DFT results

formula	symmetry	case	theory	remark	O vacancy migration barrier for 3D diffusion (HSE06) [eV]
double perovskite La2CoFeO6	#148	ion: O, by: vacancy, directions: 3	a search for hops corrected in HSE06 (with a learned potential, which alone relaxed some or all structures)	here with no correction for the supercell's size	0.65
orthorhombic Zn2VO4	#74	-	HSE06 (on a learned potential's structures, which DFT didn't relax again where its forces were small, with any size correction from that potential's own relaxations, and in HSE06's lattice)	here with no correction for the supercell's size	1.28
PbCuO2	Imma	ion: O, by: vacancy, directions: 3	a search for hops corrected in HSE06 (with a learned potential, which alone relaxed some or all structures)	-	0.87
cubic Sr2AlVO6	#225	ion: O, by: vacancy, directions: 3	a search for hops corrected in HSE06 (with a learned potential, which alone relaxed some or all structures)	here with no correction for the supercell's size	0.42